Computed values

r²SCAN+U gives MgV3O4 (space group Pmmm) a density of 5.05 g/cm³ and an energy above competing phases of 15 meV/atom.
r2SCAN gives CaGeO₃ (space group No. 140) a magnetic moment of 0.00 μB per atom.
r2SCAN gives ordered Na₀.₄Li₀.₆BO₂ (space group No. 82) a density of 3.01 g/cm³, an energy above competing phases of 67 meV/atom and a cohesive energy of 5.76 eV/atom.
r²SCAN+rVV10 gives ordered AgTe₂I₀.₅Br₀.₅ (space group No. 5) a magnetic moment of 0.00 μB per atom.
r2SCAN predicts that ScMgKF₆ (space group No. 99) has a density of 2.81 g/cm³ and a cohesive energy of 5.16 eV/atom.
r²SCAN+rVV10 gives Hg₄OF₂ (space group No. 122) a density of 10.08 g/cm³, an energy above competing phases of 26 meV/atom and a cohesive energy of 1.97 eV/atom.
HSE06 predicts that Na2Ca2ThO5 (space group C2/m) has a calculated least direct gap of 5.34 eV.
PBE predicts that Li2NiBN (space group Cmcm) has a density of 3.12 g/cm³, an energy above competing phases of 135 meV/atom, a cohesive energy of 4.36 eV/atom and a states at Fermi level of 0.08 per eV per atom.